B1 NaCl, (110) biaxial strain, ε = +1.6% by DD-RSH-CAM → computed lowest direct band-gap energy E_dir 8.627 eV [measured: unstrained NaCl (NaCl structure, Fm-3m): band gap 8.5 eV (approximate value)]
Ca4SeTe3 (No. 65) by DD-PBE0 → computed lowest direct band-gap energy E_dir 2.540 eV
CoBr3 (No. 12) by evGW0@r²SCAN → computed lowest direct band-gap energy E_dir 2.853 eV
HgZnSe2 (No. 156), constrained to the HgZnS2 lattice by LC-ωPBE → computed lowest direct band-gap energy E_dir 5.571 eV
InGaAl2Sb4 (No. 156) by HISS → computed lowest direct band-gap energy E_dir 0.831 eV
Ti2Ir2BiSb (P-4m2) by rSCAN → computed lowest direct band-gap energy E_dir 1.041 eV
KHCl2 (No. 166) by DFT-LDA → computed lowest direct band-gap energy E_dir 5.156 eV
Rb2LiTcO4 (No. 82) by r²SCAN+D3(BJ) → computed lowest direct band-gap energy E_dir 0.754 eV